Simulation summary

Formula; Functional; Remark; Migration barrier of the pair of substitutional Sb and a vacancy on Cu sites (along [001]) [eV]; Migration barrier of the Sb interstitial or interstitialcy (along [001]) [eV]; Migration barrier of the Sb interstitial or interstitialcy (along [1-30]) [eV]
Sb migration along the Σ5 (310)[001] symmetric tilt grain boundary in fcc Cu; DFT (r2SCAN); this method missed its lab check; 1.15; 1.07; 1.17